Calculated properties

- Fe2CrVO6 (R3): r2SCAN+U lowest optical vibration at Γ in either order 188 cm⁻¹, spin-phonon shift at Γ 44 cm⁻¹